{"compound": "InGaZnO4 (amorphous, low density, 5.53 g/cm³)", "system": "O atom (bonded to 2 In and 1 Zn; 3.18 Å from the defect) at interstitial H (charge +1; as a hydroxyl; nearest metals Zn at 2.3 Å, Ga at 2.5 Å, In at 2.6 Å, Zn at 2.8 Å and In at 2.9 Å)", "method": "r²SCAN", "remark": "not checked against measurements; a learned potential made the glass; without the cell's charged background, about 0.2 eV higher per unit of positive charge; with the core hole its sign may differ", "initial-state O 1s binding-energy shift (relative to its element's mean in the defect-free film) [eV]": 0.03, "initial-state O 1s binding-energy shift (relative to the same atom without the defect) [eV]": -0.05}